{"compound": "Ag2TeS", "space_group": "Pc", "system": "V_S^0 defect, 32-atom cell, chemical potentials of the pure elements", "method": "r2SCAN+SOC", "remark": "doubtful: it includes the strain energy of another functional's geometry", "energy of formation [eV]": 0.7}
{"compound": "In3Al3P2Sb4", "space_group": "P1", "system": "neutral P vacancy (next to 3 Al and 1 In), 24-atom cell, from the pure elements", "method": "r2SCAN+D3(BJ)-ATM", "energy of formation [eV]": 3.2}
{"compound": "LaIr2GeSi", "space_group": "I4mm", "system": "neutral Ir-on-Si antisite, 25-atom cell, from the pure elements", "method": "PET-OMat-S (machine-learned potential)", "energy of formation [eV]": 1.6}
{"compound": "SrPdSb", "space_group": "P6_3/mmc", "system": "Sr_Sb^0 defect, 24-atom cell, chemical potentials of the pure elements", "method": "MACE-MPA-0 (machine-learned potential)", "energy of formation [eV]": 2.2}